First-principles data

With r²SCAN, we obtain for Ag at the Σ3 (111)[11̄0] symmetric tilt grain boundary of bcc W (solute swapped for a W atom 2.9 Å from the plane of the boundary, one per 0.70 nm² of boundary area) (remark: this method missed its lab check) an energy change on moving the solute from a substitutional site in bulk W to the segregation site of 0.02 eV.